We ran WC on monoclinic KO6ScTi2 (001) in C2/c (8.8 Å thick film) and found that its computed smallest direct gap is 3.426 eV.
When hexagonal GaRhZn2 in P6_3/mmc is calculated with r2SCAN+D3(BJ), the energy of formation is -0.4 eV per atom.
When cubic PoRa (110) in Fm-3m (12.9 Å thick film) is calculated with HSE06, the ionization potential is 4.1 eV.
When Pt_Cu in trigonal AuCu2InSn4 in P-3m1 (1 out of 8) is calculated with r²SCAN, the lattice constant a is 4.357 Å, the lattice constant c is 10.78 Å, the mean distance from the doped site to its 8 nearest neighbours is 2.772 Å and the change in volume per atom is 0.472 %.
When V_Cs× in orthorhombic CdCsKSn in Amm2 (32-site supercell) is calculated with r²SCAN, the mean outward shift of the defect site's first shell of neighbours is -0.164 Å and the largest shift of a host atom is 1.061 Å.
When orthorhombic CaO4Sc2 in Cmcm is calculated with PBEsol, the mean electron mass is 0.85 electron masses.
We ran PBEsol on tetragonal AgCuGe2La in I-4m2 and found that its lowest optical phonon at the zone centre (negative if imaginary) is 54.82 cm⁻¹.
We ran PBEsol on Sc3Mn2PdGe3 in Amm2 (remark: not the ground state) and found that its density of states within about 0.2 eV of the Fermi level is 0.725 states/eV per atom, its spin polarisation near the Fermi level is -28.39 %, its shear modulus (Hill average) is 69.58 GPa, its Young's modulus (Hill average) is 173.0 GPa, its largest spin moment on one atom is 2.199 μB and its Poisson's ratio (Hill average) is 0.243.
We ran LDA on tetragonal MoNTi in P4/nmm and found that its density of states within about 0.4 eV of the Fermi level is 0.580 states/eV per atom.
We ran r²SCAN on monoclinic Fe2Ni3Pt4 in C2/m and found that its density of states within about 0.4 eV of the Fermi level is 0.762 states/eV per atom, its spin polarisation near the Fermi level is -59.73 % and its largest spin moment on one atom is 3.373 μB.
When Ge substituting for Ga in MoMnFeGa in F-43m (1 in 8) is calculated with r²SCAN, the density of states within about 0.4 eV of the Fermi level is 0.336 states/eV per atom.
We ran PBEsol on Hg_Ga in rhombohedral perovskite GaLaO3 (1 out of 6) and found that its net spin moment of the cell is 1 μB and its largest spin moment on one atom is 0.223 μB.
We ran r²SCAN on V_Cu× (site 4 of 4) in orthorhombic ordered Hf0.5Zr0.5Cu3 in Pmm2 (32-site supercell) and found that its mean outward shift of the defect site's first shell of neighbours is -0.025 Å and its largest shift of a host atom is 0.298 Å.
When orthorhombic CuLaNiY (010) in Amm2 (5.6 Å thick film) is calculated with r²SCAN, the surface energy is 1.2 J/m².
When an isolated sheet of monoclinic ordered In0.5Ga0.5S0.25Se0.75 in Pm (2-layer-thick film) is calculated with mTASK, the mean electron mass is 0.25 electron masses.
We ran PBEsol on hexagonal CoSe2Ti6 (10-10) in P-62m (11.9 Å thick film) and found that its net moment is 0.1 μB per atom.